PBE gives AlFe₈V₃ (P3m1) a net moment of 0.66 μB/atom.